Calculated properties

Ge7Si9 (P1)
functional: r²SCAN shifted to the HSE06 gap
refractive index for 589 nm light polarised at an angle of 28° to the a-axis: 4.09
index of refraction at 589 nm for light polarized 28° from the c-axis: 4.10
principal refractive index at 589 nm approximately along b*: 4.12